| crystal | system | theory | remark | mean H-C ICOHP (added H bonded to 1 C) [eV] | mean H-C bond order ICOBI (added H bonded to 1 C) |
|---|---|---|---|---|---|
| originally adsorbate-free diamond(100) with rows of non-buckled dimers in 2×1 order, with 15.8 H nm⁻² added by adsorption | 1.01 nm² surface cell | r²SCAN+rVV10 | from a provisional projection; r2SCAN+rVV10's magnetism here may be an artefact | -8.42 | 0.93 |
| 4H-SiC(0001), with one H on each top Si atom, after adsorbing 2.0 HCl per nm² | 0.98 nm² surface cell | r²SCAN+rVV10 | a rebuilt layer, which a real surface needn't reach; from a provisional projection; on the hexagonally stacked one of this polytype's two terraces | -9.16 | 0.89 |